Computed values

MACE-MPA-0 (machine-learned potential) run on TiIn (No. 123) finished: wavenumber of the lowest-lying optical phonon at the Brillouin zone centre (negative if imaginary) = 134.1 cm-1
GGA-PBEsol run on VPd2Cu (P4/mmm) (remark: without LO-TO splitting) finished: highest optical phonon frequency at Γ = 266 cm-1
vdW-DF-cx run on AgSn₄ (No. 139) finished: V/N = 24.6 Å^3/atom
PET-OMAD-S (machine-learned potential) run on CaAuAg (No. 44) finished: GH = 17.04 GPa, VRH-averaged elastic modulus E = 47.07 GPa, Poisson's ratio νH in the Hill approximation = 0.381, polycrystalline longitudinal sound velocity = 3.187 km/s, polycrystalline shear wave velocity = 1.396 km/s, elastic-constant Debye temperature TD = 167.9 K
GGA-PBEsol run on AgZnSbO₄ (No. 82) finished: V/N = 16.1 Å^3/atom
r2SCAN meta-GGA run on TaP (No. 109), (001) plane strained biaxially by -0.8% finished: εzz (z normal to the (001) plane) = 0.821 %
r2SCAN meta-GGA run on Mn2N (P63/mmc), at 4 GPa (remark: without LO-TO splitting) finished: highest optical phonon frequency at Γ = 594 cm-1
DFT-LDA run on LiIrTe2 (R-3m) (remark: doubtful) finished: average high-frequency dielectric constant = 18.33, long-wavelength refractive index n∞ averaged over polarisation directions = 4.281
r2SCAN meta-GGA run on Al₂AsSb (No. 21) finished: formation energy from the elements = -0.43 eV atom⁻¹
r2SCAN meta-GGA run on DyIrSi₃ (No. 107) finished: wavenumber of the lowest-lying optical phonon at the Brillouin zone centre (negative if imaginary) = 99.89 cm-1
HSE06 hybrid DFT run on YCuAg (C2/m) finished: D(E) averaged from about 0.2 eV below to about 0.2 eV above EF = 0.399 states/eV per atom
r²SCAN+D3(BJ)-ATM run on post-perovskite CaSnO₃, uniaxially strained by +2% along [100], zero transverse strain finished: E(ε) − E(0) = 5.389 meV/atom, uniaxial stress (tension positive) = 7.005 GPa
rev-vdW-DF2 run on Ba₂Br₅ (No. 72), (001) plane strained biaxially by -0.75% finished: D(E) averaged from about 0.4 eV below to about 0.4 eV above EF = 0.259 states/eV per atom, E(ε) − E(0) = 0.667 meV/atom, mean in-plane stress (negative in compression) = -0.437 GPa
r2SCAN meta-GGA run on MgCdZn₂TeSe₃ (No. 8), +2.25% [010]/[001] shear strain (remark: without LO-TO splitting) finished: highest optical phonon frequency at Γ = 295 cm-1
LC-ωPBE run on AgGa₃As₂Te₂ (No. 115) finished: theoretical smallest direct gap = 5.375 eV
r²SCAN-L run on HfGeS (No. 129) finished: D(E) averaged from about 0.2 eV below to about 0.2 eV above EF = 0.165 states/eV per atom
r2SCAN meta-GGA run on Al₃AsSb₂ (No. 115) finished: ρ = 4.070 g/cm³, mean nearest-neighbor separation = 2.583 Å, unit cell dimension a = 4.253 Å, unit cell dimension c = 18.01 Å, average distance from the Al site to its 4 nearest neighbors = 2.605 Å
HSE06 hybrid DFT run on CsNdS₂ (No. 194) finished: magnetization M = 0.75 Bohr magnetons per atom
r2SCAN meta-GGA run on Zr3Pd4Bi4 (I-42m) finished: formation energy from the elements = -0.61 eV atom⁻¹
HSEsol run on Ag₁₀PtAu (No. 69) finished: theoretical band gap = 0.00 eV
r2SCAN meta-GGA run on Zr₃Ta₃SiAs₂ (No. 189) finished: theoretical band gap = 0.00 eV
optB86b-vdW run on AcLaTl₂SeS₃ (No. 6) (remark: doubtful: it includes the strain energy of another functional's geometry) finished: formation energy from the elements = -1.59 eV atom⁻¹
GFN1-xTB (tight binding) run on VPd₇ (No. 139), uniaxial strain ∥ [110]: +2% finished: E(ε) − E(0) = 1.574 meV/atom, uniaxial stress (tension positive) = 1.545 GPa
vdW-DF3-opt2 run on LiSb₃O₄Cl₂ (No. 38), (100) plane strained biaxially by +3% finished: theoretical band gap = 1.93 eV